Simulation summary

Within r²SCAN, TlCr3Se5 (C2/m) is found to have a CBM effective mass of 1.10 mₑ.
Within r2SCAN+rVV10, Rb2Hg2SnTe4 (C2/m) is found to have a CBM effective mass of 0.38 mₑ.
cubic antiperovskite Ca3SbN was studied in r²SCAN, where its CBM effective mass equals 0.29 mₑ.
Tl4Sc3USe8 (R-3m) was studied in r2SCAN+rVV10, where its CBM effective mass equals 0.78 mₑ.
Ag2TeSe2S (Cc) was studied in r2SCAN+rVV10, where its CBM effective mass equals 0.42 mₑ.
C17H17BrN2 (P-1) was studied in r2SCAN+rVV10, where its CBM effective mass equals 5.10 mₑ.
Ba2AgUS5 (Cmc21) was studied in r2SCAN+rVV10, where its CBM effective mass equals 13.00 mₑ.
CoIn2IO8 (Cmmm) was studied in r²SCAN, where its CBM effective mass equals 42.00 mₑ.
Cs2GaF5 (P4/mmm) was studied in r²SCAN, where its CBM effective mass equals 0.57 mₑ.
Within r²SCAN, yttrium dioxycarbonate (Y2O2(CO3)) (Ama2) is found to have a CBM effective mass of 1.10 mₑ.
Within r²SCAN, HoErO2(CN2) (P3m1) is found to have a CBM effective mass of 0.71 mₑ.
CaZnSi3O8 (P-1) was studied in r²SCAN, where its CBM effective mass equals 0.50 mₑ.
C16H15NO (P1) was studied in r2SCAN+rVV10, where its CBM effective mass equals 2.60 mₑ.
BaCoTeO6 (C2) was studied in r2SCAN+U, where its CBM effective mass equals 17.00 mₑ.
KErIn2I6 (R3) was studied in r2SCAN+rVV10, where its CBM effective mass equals 2.10 mₑ.
Within r2SCAN+rVV10, ytterbium dibromide (YbBr2) (Pnnm) is found to have a CBM effective mass of 0.43 mₑ.
CaHgSiO4·H2O (Cc) was studied in r²SCAN, where its CBM effective mass equals 0.79 mₑ.
Within r²SCAN, Li3Cr2PuS6 (C2/m) is found to have a CBM effective mass of 1.90 mₑ.
Within r2SCAN+U+rVV10, Tl2Fe2Br7 (Cm) is found to have a CBM effective mass of 14.00 mₑ.
Within r²SCAN, Cs3(B12H12)I (R-3m) is found to have a CBM effective mass of 0.43 mₑ.
Within r2SCAN+rVV10, K4HCl2F (P2/m) is found to have a CBM effective mass of 1.00 mₑ.
Within r2SCAN+U, K3Ba2UO6 (C2/m) is found to have a CBM effective mass of 2.90 mₑ.
UZr2F11 (Ibam) was studied in r2SCAN+U, where its CBM effective mass equals 3.30 mₑ.
TiI2Cl (Cmcm) was studied in r2SCAN+U+rVV10, where its CBM effective mass equals 3.60 mₑ.
Sr2SmSbO6 (P21/c) was studied in r²SCAN, where its CBM effective mass equals 0.47 mₑ.
RbNa2AlH6 (R3) was studied in r²SCAN, where its CBM effective mass equals 0.52 mₑ.
Na2CaPuSe4 (P2/m) was studied in r2SCAN+rVV10, where its CBM effective mass equals 31.00 mₑ.
C14H20O2 (P21/c) was studied in r2SCAN+rVV10, where its CBM effective mass equals 14.00 mₑ.
Tl4PbSe3 (P4/ncc) was studied in r2SCAN+rVV10, where its CBM effective mass equals 0.19 mₑ.
Within r2SCAN+rVV10, AsN2H6 (P-1) is found to have a CBM effective mass of 0.24 mₑ.
Within r2SCAN+rVV10, C14H14Cl2Zr (C2/c) is found to have a CBM effective mass of 17.00 mₑ.
Within r²SCAN, Cs2KMg2H7 (I4/mmm) is found to have a CBM effective mass of 1.00 mₑ.